Calculated properties

We ran PBEsol on the 180° domain wall on (010) in polar orthorhombic (Pca21) ZrO2 (with the tetragonal pattern reversed and the polar layers in register, which is locally Pbca, at -1% biaxial strain across the polar axis) (remark: not checked against measurements) and found that its E_DW is -34 mJ/m², its areal energy barrier for the whole domain wall to move by one step, oxygen not leaving its cation tetrahedron is 399.4 mJ/m² and its cross-wall polarization change (O staying in its cation tetrahedron) is 115.4 μC/cm2.